* InO₄V (I-4m2): DFT (PBE) formation energy -1.87 eV per atom